Computed values

Within r2SCAN meta-GGA, NiSn<sub>4</sub>Sb<sub>5</sub> in Fmmm, no. 69 is found to have a volume of 27 Å³ per atom.